First-principles data

Crystal, Space group, Functional, Compression modulus [GPa]
BBaS3, "P21/c, #14", DFT-r2SCAN, 27